Simulation summary

Hf1 Mg2 Pd9 [P4/mmm, #123], point defect In_Mg, substitution level 1/4; optB86b-vdW (remark: doubtful: it includes the strain energy of another functional's geometry); energy of substitution: 0.07 eV
CaHI [P4/nmm], sheet, 2 layers; PET-OMat-S+D3(BJ) (machine-learned potential); energy of cleavage: 0.29 J/m2
Bi2 F8 Zn1 [C2/m, #12], (010) surface, 11.0 Å thick layer; r2SCAN+D3(BJ); CBM depth below vacuum: 2.89 eV
Rh1 S1 Sb1 [P213, #198], (001) surface, 6.0 Å thick layer; HSE06 hybrid DFT; CBM depth below vacuum: 4.33 eV
Ag1 Al4 Ni3 [P4/mmm, #123], (110) surface, 8.1 Å thick layer; r2SCAN meta-GGA; average nearest-neighbor distance: 2.471 angstrom; z_max − z_min of the slab's atomic positions: 6.285 angstrom; smallest interatomic separation: 2.370 angstrom
BaAg12 [C2/m], neutral Ag vacancy (site 1 of 3), 26-atom cell; rev-vdW-DF2; N(E) within ~0.4 eV of EF: 0.285 states/eV per atom
YTlGeBr6 [P312], (11-20) surface, 7.2 Å film; HSE06 hybrid DFT; calculated energy band gap: 4.42 eV
Hf3 N1 Zn3 [Fd-3m, #227], point defect Ge_Zn (6-fold site), substitution level 1/12; DFT (PBEsol); energy of substitution: -0.23 eV
Au2 Cu2 Sn1 [P4/mbm, #127], (100) surface, 13.8 Å thick layer; SG4; N(E) within ~0.2 eV of EF: 0.334 states/eV per atom
Ca2 Ru1 Si2 [C2/m, #12], point defect Ge_Si (3-fold site), substitution level 1/12; DFT (PBEsol); energy of substitution: 0.20 eV
Pt3 Te8 [R-3, #148]; MACE-MPA-0 (machine-learned potential); min. optical phonon freq. at Γ (imag. as negative): 46.75 1/cm
Co1 Ge1 V1 [Pnma, #62]; DFT (PBEsol); formation enthalpy: -0.38 eV/atom
Se6 Ti2 Zr1, neutral point defect V_Se (next to 1 Ti and 2 Zr) in a sheet, simulation box of 27 atoms; r2SCAN meta-GGA; work function Φ: 5.10 eV
Ba2AuCu [Amm2], (010) surface, 9.1 Å film; HSE06 hybrid DFT (remark: doubtful); N(E) within ~0.2 eV of EF: 0.706 states/eV per atom
Hf3 Ir12 V1 [P4/mmm, #123], point defect Au_Ir (site 2 of 5), substitution level 1/24; r2SCAN meta-GGA; N(E) within ~0.4 eV of EF: 0.576 states/eV per atom
H1 K1 Sn1 [P21/m, #11], (010) surface, 11.4 Å thick layer; HSE06 hybrid DFT; surface energy per unit area: 0.42 J/m2
B1 MgSe, point defect P_Mg, substitution level 1/16; evGW@r2SCAN (remark: doubtful); calculated width of the largest electronic gap close to EF: 1.490 eV [experiment: undoped MgSe (zincblende, F-43m): band gap 4.0 eV]
elpasolite-type K2LiFeF6 [Fm-3m], neutral Li-on-Fe antisite, 40-atom cell, from the pure elements; r2SCAN+rVV10; defect formation enthalpy ΔHf: 4.47 eV
Ag5 Au1 Y6 [P2/m, #10], (001) surface, 22.8 Å thick layer; DFT (PBEsol); N(E) within ~0.2 eV of EF: 0.739 states/eV per atom
Hf3Pt4Si4 [C2/m], Sb substituting for Si (next to 3 Hf and 6 Pt), 1 in 12; r2SCAN meta-GGA; unit-cell edge length a: 7.898 angstrom; unit-cell parameter b: 13.14 angstrom; unit-cell parameter c: 4.037 angstrom; ⟨dNN⟩ (dopant site, 9-fold coordination): 2.786 angstrom; atomic volume change ΔΩ/Ω0: 2.360 %
Se3 Zr1 [P21/m, #11], point defect Bi_Se (site 2 of 3), substitution level 1/24; r2SCAN+D3(BJ); calculated energy of the lowest unoccupied state relative to the highest occupied state: 0.000 eV
Al2 Ga1 Mg2 [P2/m, #10], (001) surface, 20.7 Å thick layer; DFT-LDA; work function Φ: 4.13 eV
Ba1 Ca4 Sn4 Sr3 [Pm, #6]; r2SCAN meta-GGA; formation enthalpy: -0.81 eV/atom
Pd1 V5 [C2/m, #12], (110) surface, 11.4 Å thick layer; HSE06 hybrid DFT; N(E) within ~0.2 eV of EF: 0.583 states/eV per atom
Hf1 Zr2 [P6/mmm, #191], (10-10) surface, 8.6 Å thick layer; r2SCAN+D3(BJ)-ATM; surface energy per unit area: 2.31 J/m2
Sr2MgAu, (110) film, about 8 Å thick (on the ordered crystal's own axes), with Cu for the outermost Au; v2-sregTM; work function Φ: 2.67 eV
Ti5Nb [Amm2], (010) surface, 9.8 Å film; r2SCAN meta-GGA; work function Φ: 3.34 eV
InLaSe3 [P21/m]; r2SCAN meta-GGA; hole effective mass mh* harmonically averaged over directions: 0.573 m₀
F6 Ga1 Ni1 [R-3, #148], (10-10) surface, 7.1 Å thick layer; BEEF-vdW; calculated energy band gap: 0.25 eV
Pb1 Se2 Zn1 [P4/mmm, #123]; optB88-vdW (remark: doubtful: it includes the strain energy of another functional's geometry); energy relative to the composition-weighted average of PbSe and ZnSe in their Fm-3m forms: 144.3 meV/atom
CaZrV2O8 [I-4m2], Hf substituting for V (site 1 of 2), 1 in 6; r2SCAN+rVV10; total spin moment ms of the cell: 1 Bohr magnetons; maximum atom-resolved spin moment: 0.113 Bohr magnetons
Nb12 Sb3 Ta1 [Pmmm, #47], point defect Ti_Nb (site 3 of 5), Ti doping level: 4.17%; HSE06 hybrid DFT; N(E) within ~0.4 eV of EF: 0.584 states/eV per atom